Simulation summary

compound & space group & system & method & remark & result \\
\hline
Zr$_{2}$Au (100) & I4/mmm & 8.3 Å film & DFT-PBE & - & mean distance to the nearest neighbour 2.940 Å; distance between the film's outermost nuclei 6.371 Å; shortest distance between two atoms 2.896 Å \\
HfTiN2 & P4/mmm & (110) surface, 6.6 Å film & DFT-PBE & - & mean distance to the nearest neighbour 2.138 Å; distance between the film's outermost nuclei 4.583 Å; shortest distance between two atoms 2.009 Å \\
Na2HgO2 & - & (110) film, about 7 Å thick, with Cu for the outermost Hg & DFT-PBE & - & mean distance to the nearest neighbour 2.075 Å; height between the outermost atoms 4.872 Å; distance from a replaced site to the nearest atom of the rest of the film 1.770 Å \\
Co & Fm-3m & (111) surface, 4.0 Å film & DFT-PBE & doubtful & mean distance to the nearest neighbour 2.375 Å; distance between the film's outermost nuclei 1.911 Å; shortest distance between two atoms 2.375 Å \\
In$_{2}$SeS & P6$_{3}$mc & two-dimensional (2D) nanosheet, 1 layer & PBE+D3(BJ) & - & mean distance to the nearest neighbour 2.599 Å; height between the outermost atoms 5.289 Å; lattice constant a 3.949 Å \\
Li$_{4}$NF (001) & I4$_{1}$/a & 4.9 Å film & DFT-PBEsol & - & mean distance to the nearest neighbour 1.884 Å; distance between the film's outermost nuclei 4.019 Å; shortest distance between two atoms 1.867 Å \\
AsP (11$\bar{2}$0) & R3m & 21.8 Å film & DFT-PBEsol & - & mean distance to the nearest neighbour 2.370 Å; distance between the film's outermost nuclei 19.91 Å; shortest distance between two atoms 2.291 Å \\
GeSiO4 & Pmn21 & (100) surface, 4.2 Å film & DFT-PBEsol & - & mean distance to the nearest neighbour 1.702 Å; distance between the film's outermost nuclei 4.860 Å; shortest distance between two atoms 1.536 Å \\